monoclinic zirconia (No. 14), silicon in an interstitial position; r²SCAN; distance between Si and its nearest neighbor O in the +4 charge state 1.71 angstrom; distance between Si and its nearest neighbor O in the +2 charge state 1.67 angstrom; distance between Si and its nearest neighbor O in the 0 charge state 1.79 angstrom